First-principles data

Neutral He at an interstitial site in Ba5Ag3 (Fmmm, orthorhombic) (32-atom cell) was studied in HISS, where its density of states within about 0.4 eV of the Fermi energy equals 0.770 states/eV per atom.